Compound & Symmetry & Case & Functional & Remark & Result \\
\hline
AgLi₂P & P6₃/mmc & Zn at the Ag position, 1 in 6 & r²SCAN+D3(BJ) & - & density of electronic states g(E) within roughly 0.4 eV on either side of the Fermi level 0.090 states/eV per atom \\
Pb₂Au₃CuZr₃ & P-62m & - & PBEsol & - & density of electronic states g(E) within roughly 0.4 eV on either side of the Fermi level 0.505 states/eV per atom \\
B2 AuMg & Pm-3m & neutral Au antisite on the Mg site, 32-atom cell & PBE & - & density of electronic states g(E) within roughly 0.4 eV on either side of the Fermi level 0.278 states/eV per atom \\
Al₅Zn₂ & C2/m & neutral native Zn interstitial, 35-atom cell & PBE & - & density of electronic states g(E) within roughly 0.4 eV on either side of the Fermi level 0.364 states/eV per atom \\
TaSn2S3Se3 & - & I substituting for S (site 1 of 3) in a sheet, 1 in 9 & PBE & - & density of electronic states g(E) within roughly 0.4 eV on either side of the Fermi level 0.311 states/eV per atom \\
WNbS₄ & - & isolated sheet & GFN1-xTB (tight binding) & - & density of electronic states g(E) within roughly 0.4 eV on either side of the Fermi level 0.567 states/eV per atom \\
TaVC & P3m1 & neutral Ta-on-V antisite, 27-atom cell & r²SCAN & - & density of electronic states g(E) within roughly 0.4 eV on either side of the Fermi level 0.390 states/eV per atom \\
zinc-blende Sn₀.₅Ge₀.₅ & - & - & PBE+D3(BJ) & doubtful & density of electronic states g(E) within roughly 0.4 eV on either side of the Fermi level 0.064 states/eV per atom \\
A15 Nb3Ge & Pm-3n & - & r²SCAN & doubtful & density of electronic states g(E) within roughly 0.4 eV on either side of the Fermi level 0.983 states/eV per atom \\
NbW3S8 & Pmm2 & neutral S vacancy (site 2 of 4), 24-atom cell & PBE+D3(BJ) & - & density of electronic states g(E) within roughly 0.4 eV on either side of the Fermi level 0.202 states/eV per atom \\
Ti & Cmcm & - & PBEsol & - & density of electronic states g(E) within roughly 0.4 eV on either side of the Fermi level 1.244 states/eV per atom \\
SnTiS₄ & C2/m & - & PBEsol & - & density of electronic states g(E) within roughly 0.4 eV on either side of the Fermi level 0.223 states/eV per atom \\
B2 NiAl & Pm-3m & - & r²SCAN & - & density of electronic states g(E) within roughly 0.4 eV on either side of the Fermi level 0.418 states/eV per atom \\
Si2GeSn & P3m1 & - & PBE & - & density of electronic states g(E) within roughly 0.4 eV on either side of the Fermi level 0.111 states/eV per atom \\
GaIn₂Sb₃ & P3m1 & neutral Ga antisite on the In site (site 1 of 2), 24-atom cell & PBEsol & doubtful & density of electronic states g(E) within roughly 0.4 eV on either side of the Fermi level 0.061 states/eV per atom \\
CaFeOS & P63mc & - & LDA & not the ground state & density of electronic states g(E) within roughly 0.4 eV on either side of the Fermi level 0.650 states/eV per atom; spin polarization near the Fermi level -71.26 %; maximum atom-resolved spin moment 3.350 μB \\
rutile VO₂ & P4₂/mnm & - & r²SCAN & - & density of electronic states g(E) within roughly 0.4 eV on either side of the Fermi level 0.468 states/eV per atom; spin polarization near the Fermi level 99.60 %; maximum atom-resolved spin moment 1.117 μB \\
Ag₂La & Fd-3m & neutral Ag antisite on the La site, 24-atom cell & PBE & - & density of electronic states g(E) within roughly 0.4 eV on either side of the Fermi level 0.819 states/eV per atom \\
MoSeTe & Pm & Sb at the Mo position (next to 2 Mo, 2 Se and 4 Te), 25% Sb & LDA & - & density of electronic states g(E) within roughly 0.4 eV on either side of the Fermi level 0.470 states/eV per atom \\
TiCaB₄C₄ & P4/m & neutral Ti vacancy, 40-atom cell & PBEsol & - & density of electronic states g(E) within roughly 0.4 eV on either side of the Fermi level 0.168 states/eV per atom \\
Mo₂W₂TaC₅ & P3m1 & - & r²SCAN+SOC & - & density of electronic states g(E) within roughly 0.4 eV on either side of the Fermi level 0.280 states/eV per atom \\
delafossite CoPdO₂ & R-3m & - & WC & - & density of electronic states g(E) within roughly 0.4 eV on either side of the Fermi level 0.263 states/eV per atom \\
WP & P-6m2 & neutral native P interstitial, 36-atom cell & LAK & - & density of electronic states g(E) within roughly 0.4 eV on either side of the Fermi level 0.370 states/eV per atom \\
Tl₂HgC₂ & P-3m1 & Au at the Hg position, 14.3% Au & rev-vdW-DF2 & - & density of electronic states g(E) within roughly 0.4 eV on either side of the Fermi level 0.511 states/eV per atom \\
Ag3In3Sn2 & P3m1 & Pb substituting for In (next to 9 In and 3 Sn), 1 in 12 & PBE & - & density of electronic states g(E) within roughly 0.4 eV on either side of the Fermi level 0.386 states/eV per atom \\
SnInAg₆ & P4/mmm & neutral In antisite on the Ag site (next to 8 Ag and 4 In), 32-atom cell & PBE & doubtful & density of electronic states g(E) within roughly 0.4 eV on either side of the Fermi level 0.294 states/eV per atom \\
AgO & P4₂/mmc & B at the O position, under -0.8% of biaxial strain in the (001) plane, 12.5% B & PBEsol & doubtful: the average over energy may be far from the value at the Fermi level itself, and can even change the other way & density of electronic states g(E) within roughly 0.4 eV on either side of the Fermi level 0.408 states/eV per atom \\
W2Mo3N5 & P-6m2 & Hf substituting for W, 25% Hf & WC & - & density of electronic states g(E) within roughly 0.4 eV on either side of the Fermi level 0.482 states/eV per atom \\
Ti4NbAl2C3 & R3m & V substituting for Ti (site 3 of 4), 25% V & r²SCAN & - & density of electronic states g(E) within roughly 0.4 eV on either side of the Fermi level 0.385 states/eV per atom \\
Co₄NbTi & F-43m & neutral Co antisite on the Ti site, 24-atom cell & PBE & - & density of electronic states g(E) within roughly 0.4 eV on either side of the Fermi level 1.509 states/eV per atom; spin polarization near the Fermi level -21.31 %; maximum atom-resolved spin moment 1.190 μB \\
ordered Ga₀.₄Al₀.₆ & C2/m & Li at the Ga position, 1 in 12 & PBE & doubtful & density of electronic states g(E) within roughly 0.4 eV on either side of the Fermi level 0.374 states/eV per atom \\
ordered W₀.₂₅Mo₀.₇₅N & P-3m1 & neutral Mo vacancy (site 2 of 2), 32-atom cell & PBE & - & density of electronic states g(E) within roughly 0.4 eV on either side of the Fermi level 0.395 states/eV per atom \\